r²SCAN+rVV10 predicts that a single Mo adatom on Mo(110) with Mg in a quarter of its top layer (remark: the added element's arrangement is assumed) has a nearest-neighbour distance to Mo at the preferred adsorption site of 2.43 Å, a vertical adatom height in the most favourable adsorption site, referenced to the clean surface's outermost atom of 1.16 Å, a Bader charge in the most favourable adsorption site of -0.41 e and an absolute value of the Hirshfeld-projected spin moment on the adatom, most stable site of 0.00 Bohr magnetons.